Mg₃SiGe₂N₆ (No. 157), ordered P31m structure with 33% unlike-atom pairs / LDA (remark: doubtful: it includes the strain energy of another functional's geometry) / energy relative to the P31m ordering with 67% unlike pairs: 7.771 meV atom⁻¹